formula	symmetry	case	theory	density of states within about 0.4 eV of the Fermi level [states/eV per atom]
Ti3MoCo2Si3	Amm2, orthorhombic	Hf substitutional on Ti (site 2 of 2), sublattice concentration 1/12	GGA-PBEsol	0.564
AlTaC2	P3m1, trigonal	-	WC	0.155